Calculated properties

Task: estimate the r²SCAN result for LiTlSe (Pnma).
Answer: volume 24 Å³ per atom

Q: What does a fit to the RPA's screening (on r²SCAN's bands) give for lithium tetrathiophosphate (R3m)?
A: The inverse range of the screening is 1.23 Å⁻¹.

Task: estimate the r²SCAN result for PaScTc2 (Fm-3m).
Answer: volume 18 Å³ per atom

Q: What does time-dependent r²SCAN give for B1 C35 N1 Si35 (P31m)?
A: The main peak of electron energy loss by TDDFT is 22.7 eV.